Computed values

crystal	case	theory	remark	net Ru gain per ALD cycle at a substrate temperature of 200 °C [atoms/nm²]
Ru(acac)2(CO)2/N2O thermal ALD process for Ru on Ru(0001)	doses: 10 Pa for 2 s then 100 Pa for 10 s, with 5 s purges, acac: acetylacetonate	a mean-field microkinetic model on optB88-vdW//rev-vdW-DF2 (worse than guessing on published processes)	this model missed its lab check; the model has no sink for the precursor's carbon, so any that stays limits growth; self-limited growth, with solid C favoured; not yet steady	0.42